First-principles data

La2Cu2P3 in P-1, sulfur substituting for phosphorus (S_P) (8-fold site), 1/12 substitution | HSE06 (remark: doubtful: it includes the strain energy of another functional's geometry) | ΔE_sub -0.5 eV